Computed values

With GGA-PBEsol, we obtain for LaGdCd6 in P-6m2 a DOS within ~0.4 eV of E_F of 0.936 states/eV per atom, a spin polarisation in the vicinity of the Fermi level of -35.32 %, a maximum local spin moment of 7.102 μB and an enthalpy of mixing ΔH_mix from the P63/mmc end members GdCd3 and LaCd3 of 8.023 meV/atom. Calculations on the Ni(Cu) defect in tetragonal CuH2Ti2 in I4/mmm, tetragonal (1 out of 5) with GGA-PBEsol yield a DOS within ~0.4 eV of E_F of 0.760 states/eV per atom.